DFT results

Within r²SCAN with HSE06 band edges, Sb incorporated on the Si sublattice in Si2ON2 (space group Cmc21, No. 36) (remark: further charges may be stable) is found to have a number of unpaired electrons (q = +1) of 0.00, a number of unpaired electrons (q = 0) of 1, a number of unpaired electrons (q = -1) of 0.00 and a number of unpaired electrons (q = -3) of 0.00.